Task: estimate the HSE06 result for iridium at an interstitial site (Ir_i) in GaN (charge +2, spin 1/2, about Cs symmetry, nucleus: Ga with 3 N at 1.86 to 2.08 Å and 1 Ir at 2.33 Å, 2.33 Å from the atom with the most spin, mean of 2 alike) (remark: this charge is never the stable one; the isotropic part lacks core polarization).
Answer: isotropic ⁶⁹Ga hyperfine coupling a -14.7 MHz and axial ⁶⁹Ga hyperfine coupling b (A∥ = a + 2b) 1.79 MHz